formula	space group	functional	lowest q = 0 optical phonon frequency ν_opt (minus sign if imaginary) [cm^-1]
TaVPd₂	P4mm	PBEsol	133.1
TaNb3Au2	Amm2	PET-OMAD-S (machine-learned potential)	67.87